First-principles data

[vdW-DF-cx] Ba2Ag2S2Se [No. 12] (remark: doubtful): electron effective mass = 0.27 electron masses
[rev-vdW-DF2] Ag2SnCl6 [No. 148]: electron effective mass = 0.53 electron masses
[DFT-r2SCAN] Ni2FeTaO6 [R3] (remark: doubtful): electron effective mass = 5.50 electron masses
[DFT-r2SCAN] cubic perovskite strontium metasilicate: electron effective mass = 0.33 electron masses
[r²SCAN+D3(BJ)] InGa4AlAs6 [Pmm2]: electron effective mass = 0.06 electron masses
[DFT-r2SCAN] tin dioxide [No. 87]: electron effective mass = 0.31 electron masses; vs experiment: SnO2 (P42/mnm): electron mass = 0.3 m_e (density-of-states)
[r²SCAN+SOC] KYS2 [R-3m]: electron effective mass = 0.55 electron masses
[r²SCAN+rVV10] C10H14O4Pt [No. 2], -2.4% biaxial strain in the (001) plane, other dimensions held: electron effective mass = 2.37 electron masses
[mBJ] Hg2BiSbO6 [No. 148]: electron effective mass = 0.52 electron masses
[DFT-PBEsol] Sr4Hf3O10 [No. 139], +1% biaxial strain in the (110) plane: electron effective mass = 0.49 electron masses
[WC] Ca2SnSiP4 [I-4]: electron effective mass = 0.60 electron masses
[DFT-r2SCAN] SbGa3Se4Te2 [Cm], -0.8% uniaxial strain along [100]: electron effective mass = 0.57 electron masses
[DFT-PBEsol] MgZn5S4Se2 [P3m1], at 4 GPa: electron effective mass = 0.17 electron masses
[MGGAC] Sr2AuO2I [No. 166]: electron effective mass = 0.58 electron masses
[r²SCAN+rVV10] r-boron nitride [No. 160], at 4.5 GPa: electron effective mass = 0.45 electron masses
[DFT (LDA)] C2H8N2 [No. 14], at 1 GPa: electron effective mass = 0.64 electron masses